Computed values

Formula, Space group, Method, Result
ZrTi6Sn6, "P6/mmm, #191", r2SCAN, field gradient Vzz (Zr) -3.88 ×10²¹ V/m²; field gradient's asymmetry (Zr) 0.00; quadrupole coupling size (Zr) 16.5 MHz; highest NQR line (Zr) 4.96 MHz; field gradient Vzz (Ti) -3.87 ×10²¹ V/m²; field gradient's asymmetry (Ti) 0.52
Ba2AgGa4Al3, "P-4m2, #115", r2SCAN, field gradient Vzz (Ba) -3.11 ×10²¹ V/m²; field gradient's asymmetry (Ba) 0.82; quadrupole coupling size (Ba) 17.8 MHz; highest NQR line (Ba) 9.82 MHz; field gradient Vzz (Ag) -1.36 ×10²¹ V/m²; field gradient's asymmetry (Ag) 0.00
USbS4, "C2/m, #12", r2SCAN+rVV10, field gradient Vzz (Sb) 4.87 ×10²¹ V/m²; field gradient's asymmetry (Sb) 0.42; quadrupole coupling size (Sb) 63.9 MHz; highest NQR line (Sb) 18.5 MHz
SrCePd2Sn4, Amm2, r2SCAN, field gradient Vzz (Sr) 2.69 ×10²¹ V/m²; field gradient's asymmetry (Sr) 0.45; quadrupole coupling size (Sr) 19.9 MHz; highest NQR line (Sr) 3.26 MHz
Sc3Ir4Al8, Fm-3m, r2SCAN, field gradient Vzz (Sc) 2.19 ×10²¹ V/m²; field gradient's asymmetry (Sc) 0.00; quadrupole coupling size (Sc) 11.7 MHz; highest NQR line (Sc) 2.50 MHz
Eu5Re2O12, "C2/m, #12", r2SCAN, field gradient Vzz (Re) -30.4 ×10²¹ V/m²; field gradient's asymmetry (Re) 0.58; quadrupole coupling size (Re) 1424 MHz; highest NQR line (Re) 403 MHz
YPt2GaAl, "I-4m2, #119", r2SCAN, field gradient Vzz (Al) -1.06 ×10²¹ V/m²; field gradient's asymmetry (Al) 0.00; quadrupole coupling size (Al) 3.76 MHz; highest NQR line (Al) 1.13 MHz
Sr2CuAg2, "C2/m, #12", r2SCAN, field gradient Vzz (Cu) 3.82 ×10²¹ V/m²; field gradient's asymmetry (Cu) 0.04; quadrupole coupling size (Cu) 20.3 MHz; highest NQR line (Cu) 10.2 MHz
LaCu2GeN, Cmcm, r2SCAN, field gradient Vzz (N) 5.55 ×10²¹ V/m²; field gradient's asymmetry (N) 0.25; quadrupole coupling size (N) 2.74 MHz; highest NQR line (N) 2.23 MHz
YScZn2Sn2, "P6_3/mmc, #194", r2SCAN, field gradient Vzz (Zn) 0.75 ×10²¹ V/m²; field gradient's asymmetry (Zn) 0.00; quadrupole coupling size (Zn) 2.22 MHz; highest NQR line (Zn) 0.666 MHz; field gradient Vzz (Sn) -2.66 ×10²¹ V/m²; field gradient's asymmetry (Sn) 0.00
InTeSe, "P2_1/c, #14", r2SCAN+rVV10, field gradient Vzz (In) -8.90 ×10²¹ V/m²; field gradient's asymmetry (In) 0.70; quadrupole coupling size (In) 166 MHz; highest NQR line (In) 26.6 MHz; field gradient Vzz (Te) -34.9 ×10²¹ V/m²; field gradient's asymmetry (Te) 0.11
HfNbMo2, "P4/mmm, #123", r2SCAN, field gradient Vzz (Hf) -0.56 ×10²¹ V/m²; field gradient's asymmetry (Hf) 0.00; quadrupole coupling size (Hf) 45.6 MHz; highest NQR line (Hf) 9.78 MHz; field gradient Vzz (Nb) 0.16 ×10²¹ V/m²; field gradient's asymmetry (Nb) 0.00
Mg6NiSn, "P4_2cm, #101", r2SCAN, field gradient Vzz (Sn) -6.48 ×10²¹ V/m²; field gradient's asymmetry (Sn) 0.86
PbFCl-type CaHBr, -, r2SCAN+rVV10, field gradient Vzz (Ca) 1.39 ×10²¹ V/m²; field gradient's asymmetry (Ca) 0.00; quadrupole coupling size (Ca) 1.37 MHz; highest NQR line (Ca) 0.294 MHz; field gradient Vzz (H) -0.007 ×10²¹ V/m²; field gradient's asymmetry (H) 0.00
Mn3GaC2, "P6_3/mmc, #194", r2SCAN, field gradient Vzz (Ga) -9.98 ×10²¹ V/m²; field gradient's asymmetry (Ga) 0.00; quadrupole coupling size (Ga) 41.3 MHz; highest NQR line (Ga) 20.6 MHz; field gradient Vzz (C) 0.62 ×10²¹ V/m²; field gradient's asymmetry (C) 0.00
SrTiSiO5, "C2/c, #15", r2SCAN, field gradient Vzz (Sr) 10.5 ×10²¹ V/m²; field gradient's asymmetry (Sr) 0.44; quadrupole coupling size (Sr) 77.7 MHz; highest NQR line (Sr) 12.7 MHz; field gradient Vzz (Ti) -10.2 ×10²¹ V/m²; field gradient's asymmetry (Ti) 0.28